PBEsol run on CuInSnTe₂Se₂ (space group P1) finished: alloy formation enthalpy from the I4̄ parent compounds CuInSnTe₄ and CuInSnSe₄ = 4.626 meV/atom
HISS run on TaFe (space group Pm3̄m), (110) face, 10.7 Å film finished: theoretical energy band gap = 0.0 eV
HSE06 run on CuPN₂ (space group I4̄2d), Pt at the Cu position (PtCu), 1 in 8 finished: theoretical HOMO-LUMO gap = 1.593 eV, cell spin magnetic moment = 1 μ_B, largest atomic spin magnetic moment = 0.582 μ_B
MACE-MPA-0 (machine-learned potential) run on TaPt₅ (space group Cmmm), (100) face, 9.8 Å film finished: surface formation energy = 2.2 J/m²
PBEsol run on Y₅RuAg₄, film with its surfaces parallel to the (101) planes, about 10 Å thick (on the ordered crystal's own axes), with Au for the outermost Ag finished: DOS within ~0.2 eV of E_F = 0.904 states/eV per atom
r²SCAN run on Al5B2N7 (space group R3m), Si substituting for B (site 2 of 2), 12.5% Si finished: theoretical widest gap in the density of states around E_F = 2.786 eV, theoretical HOMO-LUMO gap = 0.000 eV
vdW-DF-cx run on MgHg₂ZnTe₄ (space group R3m), (112̄0) face, 4.5 Å film finished: theoretical direct gap E_g,dir = 2.148 eV
PBEsol+DMFT run on LaRhAsO (space group P4/nmm), neutral As vacancy (VAs), 32-atom cell finished: largest long-lived d-shell local moment in the paramagnetic state = 0.067 μ_B, max. d-shell μ_inst = 1.212 μ_B
HSE06 run on RbBaBr₃ (space group Pmmn), (100) face, 4.9 Å film finished: theoretical direct gap E_g,dir = 5.150 eV
r²SCAN run on TiMoMn₄ (space group F4̄3m), Fe at the Mn position (FeMn), 1 in 16 finished: cell length a = 6.643 Å, mean dopant–neighbour distance over the 6 closest atoms = 2.361 Å, per-atom volume change ΔV/V_0 = -0.205 %
PET-OMat-S (machine-learned potential) run on V₄CrCo (space group P4/mmm) finished: C44 = 47.94 GPa, Poisson's ratio ν_H in the Hill approximation = 0.371, longitudinal wave speed c_L in a polycrystal = 6.171 km/s, speed of sound (shear waves, polycrystal) = 2.794 km/s, Θ_D (elastic) = 403.7 K
HSE06 run on Cd3Zn5Te8 (space group Pmm2), neutral Cd-on-Zn antisite (site 1 of 4), 32-atom cell finished: theoretical widest gap in the density of states around E_F = 1.840 eV, theoretical HOMO-LUMO gap = 1.840 eV
SevenNet-0 (machine-learned potential) run on KFeCl₃ (space group C2/m) finished: heat of formation = -1.3 eV/atom
MACE-MPA-0 (machine-learned potential) run on Fe₂PtCo₄Ni₂ (space group C2/m) finished: heat of formation = 0.0 eV/atom
HSE06 run on MoSn₃S₄Te₄ (space group Cm), neutral Mo on the Sn site (MoSn) (3-fold site), 24-atom cell, from the pure elements (remark: doubtful: it includes the strain energy of another functional's geometry) finished: energy of formation = -0.6 eV
v2-sregTM run on Mn₃Ir (space group Pm3̄m), (111) face, 4.1 Å film (remark: doubtful: the cells may be in different spin or electronic states, so their differences needn't come from the stated change) finished: net magnetization = 0.0 μB per atom
PBEsol run on cubic boron arsenide, (110) face, 16.9 Å film finished: electron affinity χ = 4.9 eV
r²SCAN+rVV10 run on Cu₂Ti₃CrS₈ (space group R3̄m), neutral Cu on the Ti site (CuTi), 28-atom cell, from the pure elements (remark: not the ground state; doubtful: it includes the strain energy of another functional's geometry) finished: energy of formation = 4.2 eV
HSE06 run on Ti₄Mn₄Co₄SnGe₃ (space group P4̄3m) finished: theoretical energy band gap = 1.1 eV
LDA+U run on SrCa2Mg9 (space group R-3m) finished: DOS within ~0.4 eV of E_F = 0.631 states/eV per atom
PBEsol run on Cu₃Sn, film with its surfaces parallel to the (0001) planes, about 8 Å thick finished: DOS within ~0.2 eV of E_F = 0.282 states/eV per atom
r²SCAN+rVV10 run on enargite-type copper selenophosphate, Mo at the P position (MoP), 1 in 4 finished: theoretical HOMO-LUMO gap = 0.017 eV
HSE06 run on ZrTi₃N₄ (space group I4/mmm) finished: DOS within ~0.2 eV of E_F = 0.332 states/eV per atom
r²SCAN+SOC run on Sr₃Pt₇Zn₂ (space group C2/m), neutral native Zn interstitial (Znᵢ), 48-atom cell, from the pure elements (remark: doubtful: it includes the strain energy of another functional's geometry) finished: energy of formation = 2.7 eV